Calculated properties

- Hf2SnV2Te10 (P-3m1): r2SCAN magnetic moment 0.2 μ_B/atom
- MoAu3 (Pmmn): LDA magnetic moment 0.2 μ_B/atom
- CaCoPd2Ga4 (R-3m): PBEsol magnetic moment 0.1 μ_B/atom
- GdAgSe2 (I41md), at 3 GPa: HSE06 magnetic moment 1.8 μ_B/atom
- CoMn3 (P4/nmm): HSE06 (remark: doubtful: the cell isn't fully relaxed) magnetic moment 3.7 μ_B/atom
- Fe2Co7 (P-62m): optPBE-vdW magnetic moment 1.7 μ_B/atom
- NbV2Se4Te2 (P3m1), FM spin arrangement: LDA magnetic moment 0.2 μ_B/atom
- RuCo3Cu (R3m): MS1 magnetic moment 1.1 μ_B/atom
- nickel(II) selenite (Pnma), (001)-plane biaxial strain: -4.5%: r2SCAN+rVV10 (remark: not the ground state) magnetic moment 0.4 μ_B/atom
- AgMnF3 (Pm-3m), at the lattice parameters of AgZnF3: PBEsol magnetic moment 0.9 μ_B/atom
- CrWPt6 (P-6m2): HISS magnetic moment 0.6 μ_B/atom
- ReRu2Sb (Fm-3m), at the lattice parameters of MnRu2Sb: PBEsol magnetic moment 0.6 μ_B/atom
- MgTa3Fe8 (R3m): BEEF-vdW magnetic moment 1.1 μ_B/atom
- Mn2Cl2BrI (R3m), under uniaxial strain of +0.5% in the [0001] direction: rev-vdW-DF2 magnetic moment 1.7 μ_B/atom
- Ba4HfSn2RuO12 (R-3m): BEEF-vdW magnetic moment 0.1 μ_B/atom
- L10 NiFe (P4/mmm): PBEsol magnetic moment 1.6 μ_B/atom [lab value: Fe0.5Ni0.5 (alloy, Fm-3m): saturation moment per atom = 1.56 μB (single crystal, 300 K, disordered, volume magnetization)]
- VTe (Cmcm), +2% biaxial strain in the (001) plane: PBEsol+U magnetic moment 0.0 μ_B/atom
- Fe5Pt4Ni (Pmmm), (001)-plane biaxial strain: +3.6%: v2-sregTM magnetic moment 1.7 μ_B/atom
- europium hydride chloride (P4/nmm), under uniaxial strain of +1% in the [110] direction, other dimensions fixed: PBE0 magnetic moment 2.3 μ_B/atom
- DyCuNiGe2 (I-4m2): rMS-RPBEl magnetic moment 1.0 μ_B/atom
- LiCoCl3 (Cmc21), spins ferromagnetic: rev-vdW-DF2 magnetic moment 0.6 μ_B/atom
- Ru4Ag2CuNi5 (Cm), Cm order with 22% unlike pairs: r2SCAN magnetic moment 0.9 μ_B/atom
- VMnCo4Ga2 (R3m), R3m-ordered, unlike-pair fraction 75%: PBEsol magnetic moment 0.8 μ_B/atom
- NiRuF6 (P312): optPBE-vdW magnetic moment 0.5 μ_B/atom
- PtCuF4 (Immm), under uniaxial strain of +1.5% in the [100] direction: HSE06 (remark: doubtful: the k-mesh, or the interpolation on it, may be too coarse) magnetic moment 0.1 μ_B/atom
- manganese distannide (I4/mcm), under uniaxial strain of +2.4% in the [001] direction: WC magnetic moment 0.7 μ_B/atom
- MnSn4 (Fmmm): r2SCAN magnetic moment 0.0 μ_B/atom
- caesium hexafluoroosmate(V) (R-3m), under uniaxial strain of +0.5% in the [1-100] direction: PBEsol magnetic moment 0.4 μ_B/atom
- GdAgOSe (P4/nmm), (001)-plane biaxial strain: +1.5%: PBEsol magnetic moment 1.8 μ_B/atom
- BaCaMnCoO5 (I4/mmm), under uniaxial strain of +2% in the [001] direction, other dimensions fixed: PBEsol magnetic moment 0.5 μ_B/atom
- KGdRu2O6 (P4/mmm), at the lattice parameters of KLaRu2O6: PBEsol (remark: doubtful) magnetic moment 0.8 μ_B/atom
- FeCoAs (P-62m): LDA magnetic moment 0.7 μ_B/atom